## Sr2GeO4 (Fddd)
r2SCAN, averaged at 300 K results
⟨m_h*⟩: 3.01 m_e

## KNa2H3 (P-3m1)
rev-vdW-DF2 results
density: 1.48 g/cm^3
E_hull (compound itself excluded from the hull): 29 meV/atom

## rhombohedral Sn2K2O3
r²SCAN results
density: 4.06 g/cm^3
E_hull (compound itself excluded from the hull): 5 meV/atom
cohesive energy: 3.98 eV atom⁻¹
expt.: density 3.98 g/cm³ (rhombohedral)

## SnPbI2 (R-3m)
r2SCAN+rVV10 results
density: 5.01 g/cm^3
E_hull (compound itself excluded from the hull): 384 meV/atom
cohesive energy: 2.53 eV atom⁻¹
total density of states (TDOS) at E_F: 0.07 per eV per atom